Computed values

Within RPBE ΔSCF on r²SCAN+rVV10 geometries, a C atom (bonded to O and Mo, and to Ni and Al of the surface; one of 2 alike) of intact adsorbed Mo(CO)6 on bare, unpassivated (110) NiAl (adsorbed at a surface density of 1.08 × 10¹⁴ per cm²) (remark: not checked against measurements; at best metastable, as a reacted form is lower) is found to have a core-level C 1s binding-energy shift (relative to C bonded to O and Mo in gaseous hexacarbonylmolybdenum, after adding the adsorbate-free surface's work function) of -3.07 eV. A substitutional N impurity at the O site in polar orthorhombic ZrO2 (4a site, nearest neighbours 3 Zr + 1 O, d_avg = 2.23 Å) was studied in r²SCAN with HSE06 band edges (remark: the host's gap may be too narrow; this method missed its lab check), where its transition level above valence band (+4/+3) equals 1.01 eV, its transition level below conduction band (+4/+3) equals 4.49 eV, its transition level above valence band (+3/+2) equals 1.52 eV, its transition level below conduction band (+3/+2) equals 3.98 eV, its transition level above valence band (+2/0) equals 1.72 eV and its transition level below conduction band (+2/0) equals 3.78 eV. An In atom (bonded to 5 O; 3.88 Å from the defect) at an O vacancy holding two H (charge +2; as one H on metal and a hydroxyl; the missing O was bonded to 2 In, 1 Ga and 1 Zn; nearest metals Ga at 1.7 Å, In at 2.2 Å, Zn at 2.6 Å, In at 2.7 Å and Ga at 3.7 Å) in amorphous In-Ga-Zn-O (In:Ga:Zn = 1:3:2) was studied in HSE06 on r²SCAN geometries (remark: such values missed their lab check, which had only other elements; a learned potential made the glass), where its quadrupole coupling C_Q of ¹¹⁵In equals -268 MHz. Within a collision-limit estimate on PBE0-D3(BJ), the gas-phase reaction In(NEt2)3 → In(NEt2)2 + NEt2 (remark: not checked against measurements) is found to have a log10 of an upper bound on the high-pressure rate constant in s⁻¹ (200 °C) of -2.4, a log10 of an upper bound on the high-pressure rate constant in s⁻¹ (300 °C) of 1.6 and a log10 of an upper bound on the high-pressure rate constant in s⁻¹ (400 °C) of 4.5. the surface reaction COOH_ads → CO2_ads + H_ads on tetragonal MoSi2(110) terminated by both Mo and Si atoms was studied in harmonic transition-state theory on r²SCAN+rVV10//rev-vdW-DF2 (remark: the same calculation in rev-vdW-DF2 missed its lab check on barriers), where its log10 of the forward rate constant in s⁻¹ (200 °C) equals 5.9, its log10 of the forward rate constant in s⁻¹ (300 °C) equals 7.2, its log10 of the forward rate constant in s⁻¹ (400 °C) equals 8.2 and its log10 of the backward rate constant in s⁻¹ (300 °C, per site at unit coverages) equals 1.9. a regular Al-O bond near the interface of Al2O3 on As-terminated In0.5Ga0.5As(001) (1.0 Å into the amorphous Al2O3 from interface 1, the upper As-terminated (001) face of In0.5Ga0.5As against Al2O3, total charge 0, reaction: Al-O + HF → Al-F + H-O) was studied in r²SCAN+rVV10 (remark: one path at one site in one model; the bonds that change differ from those named; not checked against measurements), where its energy of the initial state relative to the neutral site alone and HF in the gas equals -0.44 eV, its energy of the transition state relative to the neutral site alone and HF in the gas equals 0.65 eV and its energy of the final state relative to the neutral site alone and HF in the gas equals -0.19 eV. Within PBE0-D3(BJ)//ωB97X-D3(BJ), the gas-phase dissociative electron attachment e⁻ + CH2FCH=CH2 → C2H3 + CH2F⁻ (parent molecule: 3-fluoropropene) (remark: not checked against measurements) is found to have a thermochemical threshold energy at 0 K of 4.21 eV. The reaction BuPO3H2 → O2P(OH)Bu* + H* (by O-H scission; BuPO3H2 = butylphosphonic acid) on a-Al2O3 with an OH site density of 7.2 sites/nm² (1.11 nm² of surface per supercell) was studied in HSE06-D3(BJ)//r²SCAN+rVV10 (remark: not checked against measurements; one patch of a glass that a learned potential made; other bonds change too; the slab has a lower form), where its reaction energy (from the separated reactants to the adsorbed products, with the surface annealed) equals -2.30 eV. Within r²SCAN with half a core hole, an O atom (neighbours In at 2.08 Å (which has 5 O), In at 2.13 Å (6 O), In at 2.16 Å (5 O); 2.86 Å from the defect) at an O vacancy (charge 0; the missing O was bonded to 2 In and 2 Zn; nearest metals Zn at 1.6 Å, Zn at 1.9 Å, In at 2.1 Å, In at 2.5 Å and Ga at 3.4 Å) in amorphous In-Ga-Zn oxide (In:Ga:Zn = 2:1:1) (remark: such values missed their lab check; a learned potential made the glass) is found to have a shift of the onset of the O K-edge absorption (relative to the same atom without the defect) of -0.53 eV and a shift of the centroid of the O K-edge absorption (relative to the same atom without the defect) of -0.17 eV. A substitutional Os impurity at the Ga site in wurtzite GaN (total magnetization (μB): 1 for q = +2, 0 for q = +1) was studied in DFT (r2SCAN), where its mass-weighted displacement ΔQ between the charge states (+2/+1) equals 1.30 amu^½ Å and its largest displacement of an atom between the charge states (+2/+1) equals 0.07 Å. A full inhibitor layer of HCOOH (bound by HCOOH → CHO2* + ½ H2) on clean Cu(111) surface (inhibitor coverage 6.7 nm⁻² (molecules), 1.48 nm² cell) was studied in r²SCAN+rVV10, where its work function equals 3.89 eV. Within r²SCAN-D4//ωB97X-D3(BJ), the gas-phase dissociative ionization e⁻ + WCp(CO)2 → WCp(CO)⁺ + CO + 2 e⁻ (remark: not checked against measurements; a ground state's spin is unsure) is found to have a thermochemical threshold energy at 0 K of 9.28 eV. the gas-phase protolysis Rh(CH2CHCHCH2)Cp + N2H4 → Rh(CH2CHCHCH2)(NH2NH) + CpH was studied in r²SCAN-D4//ωB97X-D3(BJ) (remark: the same calculation in ωB97M-V missed its lab check on transition metals' reaction enthalpies), where its reaction enthalpy at 298 K equals 129.0 kJ/mol. A surface N atom (bonded to H and Si, and to Hf of the adsorbate; 0.1 Å above the adsorbate-free surface's top heavy atom; one of 2 alike) beside the adsorbed product of the step N-H* + N-Hf(NEtMe)3* → (N)2Hf(NEtMe)2* + HNEtMe (earlier: Hf(NEtMe)4 binds at N-H and loses NEtMe as HNEtMe) on β-Si3N4 (0001) with surface densities of 6.0 nm⁻² for NH2 and 6.0 nm⁻² for NH (adsorbed at a surface density of 0.67 × 10¹⁴ per cm²) was studied in r²SCAN ΔSCF on r²SCAN+rVV10 geometries (remark: its lab check passed, but had no case like this; the product may have lower forms), where its core-level N 1s binding energy (from the vacuum level of the adsorbate-free surface, calibrated to one measured line) equals 400.54 eV, its core-level N 1s binding-energy shift (relative to the substrate's own line) equals 0.12 eV, its initial-state part of the N 1s shift (relative to the substrate's own line) equals 0.04 eV and its final-state (screening) part of the N 1s shift (relative to the substrate's own line) equals 0.08 eV. Co23B6 in Fm-3m, no. 225 was studied in r²SCAN+rVV10//rev-vdW-DF2 (remark: a lower electronic state may exist; only collinear orders in a small cell were searched), where its net magnetic moment per formula unit equals 34.28 μB and its largest atomic moment equals 2.12 μB. Within r²SCAN-D4//ωB97X-D3(BJ), the gas-phase dissociative electron attachment e⁻ + SiMe3(OCH2CF3) → SiMe2(OCH2CF3) + CH3⁻ (remark: not checked against measurements) is found to have a thermochemical threshold energy at 0 K of 3.80 eV.